Calculated properties

1. Ba2ZrNbO6 (P4/mmm): PBEsol atomic volume 14.1 A^3/atom
2. NbTiMo2 (Fm-3m): PBEsol atomic volume 15.8 A^3/atom
3. Cs2NaPb3I9 (P-3m1): PET-OMAD-S (machine-learned potential) atomic volume 48.6 A^3/atom
4. In₃GaAl₂Sb₆ (Cm), uniaxial strain ε = +1.2% along [100]: SevenNet-l3i5+D3(BJ) (machine-learned potential) atomic volume 31.9 A^3/atom